Calculated properties

crystal & space group & functional & size of the Mn NMR quadrupolar coupling CQ [MHz] & highest NQR transition frequency for Mn [MHz] \\
\hline
MoMn₂Ni₉ intermetallic & P4/mmm, #123 & r2SCAN meta-GGA & 1.08 & 0.323 \\